Experimentally, bulk CdS (sphalerite, F-43m) has a band gap of 2.42 eV (298 K). When the (110) surface plane of zinc blende CdS [#216] (12.4 Å thick film) is calculated with DFT-HSE06, the calculated lowest direct bandgap is 2.580 eV.
When the (112̄0) surface plane of Sn₅C₄Ge [#160] (3.7 Å thick film) is calculated with DFT-r2SCAN, the calculated lowest direct bandgap is 0.911 eV.